First-principles data

- sinoite (Si2N2O), Si-site Co, charge -2, spin 3/2, about C1 symmetry, nucleus: Co with 1 O at 1.87 Å and 3 N at 1.95 to 1.96 Å, part of the defect and with the most spin: PBEsol on HSE06 geometries (remark: not checked against measurements) quadrupolar coupling constant CQ of ⁵⁹Co 61.9 MHz
- ordered Hf0.5Zr0.5O2 [#7], Hf-site Co, polar orthorhombic phase, Hf and Zr in alternate (001) planes, charge +1, spin 1, about C1 symmetry, nucleus: Co with 6 O at 1.85 to 1.95 Å, part of the defect and with the most spin: HSE06 (remark: not checked against measurements; a lower, rearranged state exists; the ground state is unsure) quadrupolar coupling constant CQ of ⁵⁹Co -121 MHz, quadrupole asymmetry parameter 0.41